Calculated properties

V5S4 in I4/m by hybrid DFT (HSE06) → N(E) within ~0.2 eV of E_F 0.373 states/eV per atom
HfLiZn in P-6m2, on the lattice of HfCuZn by WC+SOC → N(E) within ~0.2 eV of E_F 0.849 states/eV per atom, mean Fermi speed 2.839 10⁵ m/s
Sc3GeTe2 in Immm, on the lattice of Sc3SiTe2 by WC → N(E) within ~0.2 eV of E_F 0.419 states/eV per atom
SrBaBr2 in R-3m, on the lattice of SrCaBr2 by DFT-LDA → N(E) within ~0.2 eV of E_F 0.643 states/eV per atom, mean Fermi speed 4.321 10⁵ m/s
LaGa6Al in P4/mmm by hybrid DFT (HSE06) (remark: doubtful: the k-mesh, or the interpolation on it, may be too coarse) → N(E) within ~0.2 eV of E_F 0.357 states/eV per atom
Ir2InSn in P4/mmm by DFT (r2SCAN) → N(E) within ~0.2 eV of E_F 0.262 states/eV per atom, directionally averaged bare plasma frequency 6.500 eV, unscreened plasma energy in the basal plane 5.415 eV, Drude plasma energy ħω_p along the c axis 8.254 eV, direction-averaged ρλ 11.75 10⁻¹⁶ Ω m², in-plane ρ_0 × λ (⊥ c) 16.58 10⁻¹⁶ Ω m²
Heusler LiIrGa2 by hybrid DFT (HSE06) → N(E) within ~0.2 eV of E_F 0.300 states/eV per atom, mean Fermi speed 10.16 10⁵ m/s
V5Pt in Cmmm by DFT-LDA → N(E) within ~0.2 eV of E_F 0.882 states/eV per atom
Ti2Ir in I4/mmm by rev-vdW-DF2 → N(E) within ~0.2 eV of E_F 0.430 states/eV per atom, mean Fermi speed 4.478 10⁵ m/s, shear modulus (VRH average) 100.3 GPa, modulus of elasticity (Hill average) 255.8 GPa, elastic stiffness coefficient c11 312.6 GPa, elastic stiffness coefficient c12 130.4 GPa
Mo2N in R-3m by DFT (PBEsol) → N(E) within ~0.2 eV of E_F 0.563 states/eV per atom, mean Fermi speed 4.146 10⁵ m/s, directionally averaged bare plasma frequency 4.868 eV, unscreened plasma energy in the basal plane 5.214 eV, Drude plasma energy ħω_p along the c axis 4.089 eV, direction-averaged ρλ 9.553 10⁻¹⁶ Ω m²
InGa4P2Bi3 in I-4m2 by DFT-LDA → N(E) within ~0.2 eV of E_F 0.087 states/eV per atom
MgNi2AuN in P4/mmm by DFT (PBEsol) → N(E) within ~0.2 eV of E_F 0.722 states/eV per atom, shear modulus (VRH average) 58.52 GPa, modulus of elasticity (Hill average) 157.6 GPa, elastic stiffness coefficient c11 282.8 GPa, elastic stiffness coefficient c12 184.4 GPa, elastic stiffness coefficient c13 94.96 GPa